Simulation summary

IrH(CO)3 + CH3OH → IrH2(CH3O)(CO)3 (gas phase, oxidative addition) was studied in CCSD(T)//ωB97X-D3(BJ) (remark: the same calculation in ωB97M-V missed its lab check on activation energies; its basis overbinds saddles with such heavy atoms, so the barrier is probably too low), where its ΔH‡(298 K) relative to separated reactants on the singlet surface equals 120.7 kJ mol⁻¹.